Calculated properties

compound  case  method  result
fifth transition state in the aqueous cleavage of the Ge-N bond of GeF3-NH2 (a cluster model of the oxidised surface of a nitride of Ge) by water  3 further explicit waters, in pure water, associative path; at this point: Ge-N breaks and H transfer  B3LYP-D4/C-PCM  Ge-N distance (bond to the leaving group) 2.922 Å; magnitude of the imaginary frequency 159 cm-1
second intermediate in the aqueous cleavage of the Ge-N bond of GeF3-NHGe(OH)3 (a cluster model of the oxidised surface of a nitride of Ge) by H3PO4  3 further explicit waters, etchant at 1 mol/L, associative path; at this point: adduct  B3LYP-D4/C-PCM  Ge-N distance (bond to the leaving group) 1.947 Å; Ge-O distance (new bond) 1.780 Å; angle between the new bond and the bond to the leaving group 119 degrees
second intermediate in the aqueous cleavage of the Ge-N bond of GeF3-NH2 (a cluster model of the oxidised surface of a nitride of Ge) by acid hydrolysis with H3O⁺  3 further explicit waters, etchant at 1 mol/L, associative path; at this point: adduct  B3LYP-D4/C-PCM  Ge-N distance (bond to the leaving group) 1.927 Å; Ge-O distance (new bond) 1.838 Å; angle between the new bond and the bond to the leaving group 118 degrees